The 119Sn Mössbauer spectrum of KLiSn2Cl6 (P1) was studied in r2SCAN+rVV10, where its mean isomer shift against CaSnO3 or SnO2 equals 3.64 mm/s.

Sr5Fe5O14 (Pmmm) was studied in r2SCAN+U, where its electrons per atom (filled shells, Fe 3d) equals 5.7, its band centre from the Fermi level (filled shells, Fe 3d) equals -5.77 eV, its electrons per atom (filled shells, O 2p) equals 5.2 and its band centre from the Fermi level (filled shells, O 2p) equals -2.68 eV.

Within r2SCAN, TaNb6Al (Pm-3, no. 200) is found to have a permittivity at 633 nm (ε1) of -7.7 and a permittivity at 633 nm (ε2) of 31.

Na3Ag2SbO6 (C2/m, no. 12) was studied in HSE06, where its calculated least direct gap equals 2.08 eV and its calculated band gap with spin-orbit coupling equals 1.97 eV.